Simulation summary

[PBE+D3(BJ)] Mo₄SSe₇ (Cm), +0.8% uniaxial strain along [010]: length of lattice vector a = 25.91 Å, lattice parameter b = 3.288 Å, unit-cell parameter c = 5.637 Å, crystallographic density Dx = 6.863 g cm⁻³, avg. NN distance rNN = 2.494 Å, distance from sulfur to the closest atom in its first coordination shell = 2.400 Å
[HSE06@PBE] Sn₂Ge₂SSe₃ (Pm): theoretical band gap = 1.0 eV
[PET-OMat-S (machine-learned potential)] SrHg₂As₂ (I4/mmm): cell volume per atom = 26 Å³/atom
[DFT-r2SCAN] Na₁₄MnFeO₉ (P3): net spin moment = 0.0 Bohr magnetons per atom
[DFT-PBE] In₂GaAlO₆ (R3): theoretical band gap = 1.9 eV
[DFT-PBEsol] Cd₂PbSnS₄ (Cmmm), on the lattice of Hg2PbSnS4: density of states within about 0.2 eV of the Fermi energy = 0.178 states/eV per atom
[DFT-PBE] MgLi (R-3m), on the lattice of MgAg: density of states within about 0.2 eV of the Fermi energy = 0.396 states/eV per atom, average electron speed at the Fermi level = 8.568 10⁵ m/s
[PBE+D3(BJ)] TaW₃S₄Se₄ (P3m1), -1.5% uniaxial strain along [1-100]: mean lateral strain ε_lat = 0.269 %